Computed values

Within DFT-r2SCAN, Al2SF4 (space group P42/n) is found to have a formation energy of -3.2 eV per atom. Within DFT-r2SCAN, LaPd15Bi4 (space group P4/mmm) is found to have a formation energy of -0.3 eV per atom. Within r²SCAN+rVV10, Sn2Ca2Li2Te5 (space group P-3m1) is found to have a formation energy of -1.1 eV per atom. Ba4AsSe3 (space group I4/mmm) was studied in r²SCAN+rVV10, where its formation energy equals -2.0 eV per atom. BAs3O6 (space group P1) was studied in DFT-HSE06, where its formation energy equals -1.5 eV per atom. Within DFT-r2SCAN, GaCo7HfLu3 (space group R3m) is found to have a formation energy of -0.3 eV per atom. Within r²SCAN+rVV10, Bi2Ge3O9 (space group P63/m) is found to have a formation energy of -1.7 eV per atom. CsNaSr6Nb16O32 (space group Pm) was studied in DFT-r2SCAN, where its formation energy equals -2.8 eV per atom. Within r²SCAN+U, CuGe7V16O48 (space group P-1) is found to have a formation energy of -2.2 eV per atom. Ga32As8P23N (space group C222) was studied in r²SCANh, where its formation energy equals -0.5 eV per atom. Within DFT-r2SCAN, Sn2Ir (space group Im-3m) is found to have a formation energy of -0.1 eV per atom. Within DFT-HSE06, ZnAgLiSiO4 (space group Pc) is found to have a formation energy of -1.9 eV per atom.